First-principles data

CoCp(CO)2 adsorbed on amorphous SiO2 with 4.1 OH per nm², not dissociated, surface concentration 0.69E14 cm-2 by r2SCAN+rVV10 (remark: this method missed its lab check; one small patch, and a learned potential made the glass; the surface is metastable, as it has a lower form) -> adsorption energy (negative if bound) -0.90 eV